{"formula": "B6Er2Re", "sg": "No. 55", "xc": "DFT (r2SCAN)", "interband ε_2 at 0.5 eV": 21, "interband ε_2 at 0.75 eV": 22, "interband ε_2 at 1 eV": 20, "interband ε_2 at 1.25 eV": 16, "interband ε_2 at 1.5 eV": 12, "interband ε_2 at 2 eV": 12}
{"formula": "Ag5Mg", "sg": "No. 12", "xc": "DFT (r2SCAN)", "spectral reflectance R(λ) at 450 nm [%]": 79, "spectral reflectance R(λ) at 550 nm [%]": 93, "spectral reflectance R(λ) at 633 nm [%]": 95, "spectral reflectance R(λ) at 650 nm [%]": 95}
{"formula": "Ti2Co", "sg": "Cmcm", "xc": "DFT (r2SCAN)", "minimum titanium–cobalt bond distance d_min [Å]": 2.33}
{"formula": "ErGePt", "sg": "No. 62", "xc": "DFT (r2SCAN)", "interband ε_2 at 0.5 eV": 28, "interband ε_2 at 0.75 eV": 24, "interband ε_2 at 1 eV": 21, "interband ε_2 at 1.25 eV": 16, "interband ε_2 at 1.5 eV": 18, "interband ε_2 at 2 eV": 14}
{"formula": "HgZr2I4", "sg": "C2/m", "xc": "r2SCAN+rVV10 shifted to the HSE06 gap", "refractive index along a* (λ = 589 nm)": 2.77, "n (E ∥ b, λ = 589 nm)": 3.33, "n (E ∥ c, λ = 589 nm)": 3.59}
{"formula": "Ba2Ni3Si5", "sg": "Ibam", "xc": "DFT (r2SCAN)", "absorption cross section per unit volume of a small sphere in water from 400 to 700 nm [μm²/μm³]": 16, "absorption cross section per unit volume of a small sphere in water from 700 to 1350 nm [μm²/μm³]": 6.1}
{"formula": "Mg3Ni2Ti", "sg": "No. 227", "xc": "DFT (r2SCAN)", "lightness (L*)": 82, "CIELAB red-green coordinate a*": -3, "CIE b*": -3, "C*": 5}
{"formula": "Ac6S14Si2Zn", "sg": "No. 143", "xc": "r2SCAN+rVV10", "minimum silicon–sulfur bond distance d_min [Å]": 2.10, "minimum zinc–sulfur bond distance d_min [Å]": 2.26, "minimum actinium–sulfur bond distance d_min [Å]": 2.92}
{"formula": "Br2Cs8O3", "sg": "No. 12", "xc": "r2SCAN+rVV10", "hole effective mass along the c axis [m_0]": 3.4, "b-axis hole mass m_h,b [m_0]": 16}
{"formula": "CoPTi", "sg": "No. 62", "xc": "DFT (r2SCAN)", "N_3d(E_F) of Ti in states/(eV·Ti atom)": 0.20, "N_3d(E_F) of Co in states/(eV·Co atom)": 0.27, "N_3p(E_F) of P in states/(eV·P atom)": 0.028}
{"formula": "C3Cs4O11U", "sg": "No. 15", "xc": "DFT (r2SCAN)", "Pugh's ductility index (B/G)": 2.33, "longitudinal sound velocity v_L [km s⁻¹]": 2.93, "v_t [km s⁻¹]": 1.53, "mean sound speed [km s⁻¹]": 1.71, "T_D [K]": 191, "minimum phonon thermal conductivity [W/(m K)]": 0.47}
{"formula": "LuPdAl", "sg": "P-62m", "xc": "DFT (r2SCAN)", "interband ε_2 at 0.5 eV": 55, "interband ε_2 at 0.75 eV": 46, "interband ε_2 at 1 eV": 31, "interband ε_2 at 1.25 eV": 24, "interband ε_2 at 1.5 eV": 15, "interband ε_2 at 2 eV": 13}
{"formula": "AgCl4Cu2Rb", "sg": "No. 23", "xc": "DFT (r2SCAN)", "r2SCAN E_g w/o SOC [eV]": 2.16}
{"formula": "CoAuSe2", "sg": "R-3m", "xc": "hybrid DFT (HSE06)", "calculated band gap [eV]": 0.57}
{"formula": "MgPd4Sn3", "sg": "I4/mmm", "xc": "DFT (r2SCAN)", "Drude plasma energy ħΩ_p [eV]": 6.10, "v_F,rms [×10⁵ m/s]": 8.89, "ρ_0 × λ [×10⁻¹⁶ Ω m²]": 12.2, "ω_p,min [eV]": 5.26, "max. plasma freq. [eV]": 6.48, "ρ × λ (best axis) [×10⁻¹⁶ Ω m²]": 10.9}
{"formula": "Cr4O13Rb2", "sg": "No. 14", "xc": "r2SCAN shifted to the HSE06 gap", "static refractive index n(0)": 1.95, "high-frequency dielectric constant ε_∞": 3.79, "index of refraction n for 589 nm light": 2.03, "optical birefringence (λ → ∞)": 0.061, "optical anisotropy Δn (589 nm)": 0.061, "Abbe coefficient": 15}
{"formula": "AlNi5", "sg": "No. 12", "xc": "DFT (r2SCAN)", "ρλ along the worst axis [×10⁻¹⁶ Ω m²]": 9.67, "charge-current spin polarization P_j [%]": 53}
{"formula": "RhSc3Si3", "sg": "No. 12", "xc": "DFT (r2SCAN)", "ρλ along the worst axis [×10⁻¹⁶ Ω m²]": 29.2}
{"formula": "Ca2Au2Ga3", "sg": "C2/m", "xc": "DFT (r2SCAN)", "ρλ along the worst axis [×10⁻¹⁶ Ω m²]": 21.5}
{"formula": "Cl4InSc", "sg": "No. 60", "xc": "r2SCAN+rVV10", "volume per atom [Å^3/atom]": 30.8}
{"formula": "CoSbY4", "sg": "No. 11", "xc": "DFT (r2SCAN)", "absolute value of the spin moment μ_S at the Co site (SOC included) [μ_B]": 1.14}
{"formula": "ordered Ba1.5Ca0.5GeO3", "sg": "No. 164", "xc": "DFT (r2SCAN)", "r2SCAN E_g w/o SOC [eV]": 2.49}
{"formula": "BiLa4SiTe2", "sg": "No. 10", "xc": "r2SCAN+rVV10", "modulus of elasticity in shear [GPa]": 32.4, "modulus of elasticity in tension [GPa]": 81.9, "Poisson's ratio": 0.26, "density ρ [g/cm3]": 6.44, "B [GPa]": 57.5, "universal anisotropy index A^U": 1.7}
{"formula": "Zr2TiAs2", "sg": "P4/mbm", "xc": "DFT (r2SCAN)", "As 4p orbital occupancy per atom": 3.7, "As 4p-band center vs. E_F (occupied states) [eV]": -4.42}